First-principles data

When NbBiLi2O6 (R3, No. 146) (under uniaxial strain of +0.5% in the [0001] direction) is calculated with PBEsol, the a is 5.214 Å, the lattice parameter c is 14.08 Å, the density is 6.190 g/cc, the average nearest-neighbor distance is 1.970 Å, the shortest bond length from O to its first coordination sphere is 1.927 Å and the longest O–X distance (X = first-shell neighbor) is 2.355 Å.
We ran PBE on Fe3RuN (C2, No. 5) and found that its a is 7.123 Å, its lattice parameter b is 7.364 Å, its lattice parameter c is 4.347 Å, its density is 8.245 g/cc, its average nearest-neighbor distance is 1.902 Å and its β angle of the conventional unit cell is 93.01 deg.
When wurtzite GaSb is calculated with PBEsol, the a is 4.309 Å, the lattice parameter c is 7.103 Å, the density is 5.569 g/cc and the average nearest-neighbor distance is 2.644 Å. When GaSb (F-43m) is measured, the density is 5.6137 g/cm³ (single crystal, 298 K).
When Sn3CuAu2 (P6_3/mmc, No. 194) (-0.75% biaxial strain parallel to (0001)) is calculated with r²SCAN, the a is 4.257 Å, the lattice parameter c is 16.25 Å, the density is 10.59 g/cc, the average nearest-neighbor distance is 2.698 Å, the shortest bond length from Cu to its first coordination sphere is 2.622 Å and the longest Cu–X distance (X = first-shell neighbor) is 2.735 Å.